- otherwise Cl-covered Si(001)-2×1, reaction CH3* + H* → CH4(g) (recombinative desorption) at the two atoms of one dimer (Si-CH3 and Si-H), 2.36 nm² cell: HSE06-D3(BJ)//r2SCAN+rVV10 (remark: its k-points omit Γ, so the gap may be too wide; the reference surface relaxed to a lower form) lowest unoccupied orbital energy of the slab on the vacuum scale after the step, once any gaseous product has left -4.75 eV
- amorphous InGaO_x (In/Ga = 3/1), Ga atom (with a share of the trapped electrons; neighbours O at 1.83, 1.91 and 1.93 Å; nearest metal In at 2.75 Å; 2.83 Å from the defect) at interstitial H (charge -1; as a hydroxyl; nearest metals In at 2.6 Å, Ga at 2.8 Å, Ga at 2.8 Å, In at 2.9 Å and Ga at 3.0 Å): r²SCAN (remark: a learned potential made the glass; it may ionize in a larger cell; metals trap two of the electrons, and in HSE06 such forms are almost never as stable as charge +1) defect-induced increase in the s-electron population of the atom's sphere 0.07
- Ge_Al defect 2.7 Å beneath the Al-terminated (110) surface of γ-TiAl, Miller indices refer to the four-atom cell: rev-vdW-DF2 Ge z-coordinate relative to the top atoms of the clean slab (positive towards vacuum) -2.74 Å, off-site displacement of Ge 0.00 Å, distance between Ge and the closest Al atom 2.75 Å, distance between Ge and the closest Ti atom 2.82 Å, net Bader charge of Ge -1.50 e, maximum relaxation distance of any host atom 0.04 Å
- amorphous InZnO_x (In/Zn = 1/3), Zn atom (bonded to 4 O at 1.92 to 2.03 Å), quenched, defect-free, sample ID 4: r²SCAN (remark: such values missed their lab check; a learned potential made the glass) ⁶⁷Zn NQCC (C_Q) -13.9 MHz, ηQ 0.57
- B-tantala (C2/c, no. 15), H interstitial: HSE (remark: a lower state may be missing; not checked against measurements) q_max (stable charge states) 1 e, lowest stable charge state q -1 e
- clean tetragonal SrTiO₃(001) with TiO₂ as the outermost layer, etch step *OH + *OH → *O + H2O(g) (H2O forming from OH and a neighbouring OH; once the site has reacted with 2 HF), surface area of 1.21 nm² per cell: r2SCAN+rVV10 (remark: not checked against measurements; the initial surface may have a lower form) reaction energy to the separated products 1.33 eV, reaction energy with the products still adsorbed 0.79 eV
- alpha-Al2O3 (R-3c), vacancy of O next to a vacancy of O, charge +1, spin 1/2, about Ci symmetry, nucleus: O with 4 Al at 1.83 to 2.01 Å, 3.57 Å from the atom with the most spin, mean of 2 alike: HSE Fermi contact hyperfine coupling a_iso of ¹⁷O -7.85 MHz, uniaxial hyperfine constant b of the oxygen-17 nucleus (A∥ = a + 2b) -1.63 MHz, ¹⁷O quadrupole coupling constant 2.27 MHz, quadrupolar asymmetry parameter ηQ 0.59, ∫(ρ↑ − ρ↓) dV over the atom's Voronoi cell 0.016 electrons, s-orbital spin population in the atom's PAW sphere 0.001 electrons
- (0001)-oriented β-Si₃N₄ with 6.0 NH₂ and 6.0 NH surface species per nm², band of the Si-N stretch of NH bonded to Hf and Si (2 modes per cell) at the reacting site after the step N-H* + Hf(NEtMe)4 → N-Hf(NEtMe)3* + HNEtMe, in-plane cell area of 1.5 nm²: r2SCAN+rVV10 (remark: such values missed their lab check in r2SCAN+rVV10; the product may have lower forms) harmonic wavenumber of the lowest mode in the band 880 1/cm, harmonic frequency ω of the band's highest-frequency mode 886 1/cm
- Sr-doped, O-deficient tetragonal ZrO₂ (P42/nmc) with Sr on 3.12% of cation sites and compensating vacancies on 1.56% of O sites, epitaxially strained to the (111) plane of the polar phase at -3% biaxial strain, in its own lowest-energy orientation, single Zr₃₁SrO₆₃ SQS: r2SCAN+rVV10 (remark: the tetragonal cell is distorted, and is tetragonal only on average) unit-cell volume per cation site 34.43 Å^3, (σxx + σyy)/2 with z along the plane normal, tensile positive -0.9 GPa
- isolated neutral Ga–Cs atom pair, lowest state found, φ defined by V(r) = (Z_1Z_2e²/4πε_0r)φ(r): scalar-relativistic r2SCAN (remark: not checked against measurements) screening function at an interatomic distance of 0.7 Å 0.0230, screening function at an interatomic distance of 0.8 Å 0.0159, screening function at an interatomic distance of 0.9 Å 0.0110, screening function at an interatomic distance of 1 Å 0.00775, screening function at an interatomic distance of 1.1 Å 0.00561, screening function at an interatomic distance of 1.2 Å 0.00414
- cubic rhodium aluminide (Pm3̄m, no. 221), freestanding 0.63-nm-thick (110)-oriented thin film, slab of 3 atomic layers, ordered N adlayer (8 atoms/nm²) on the top surface: PBEsol on rescaled r2SCAN geometries (remark: functionals differ widely on its moments) DOS(EF) normalised by the number of atoms in the conductor 0.661 states/(eV atom)
- the reaction Hdmap* → dmap* + H* on Ni(111), Hdmap: 1-dimethylamino-2-propanol, dmap: 1-dimethylamino-2-propoxide: harmonic transition-state theory on RPBE//rev-vdW-DF2 log10 of the reverse rate constant in s⁻¹ at 300 °C, per site at unit coverages 2.7, log10 of the reaction probability per incident gas molecule at 300 °C -15.8